DFT results

optB88-vdW//rev-vdW-DF2 gives the surface reaction CH2CH_ads → CH2C_ads + H_ads on single-crystal Mo(321) (remark: the same calculation in rev-vdW-DF2 missed its lab check) an activation barrier from the adsorbed reactant of 0.40 eV.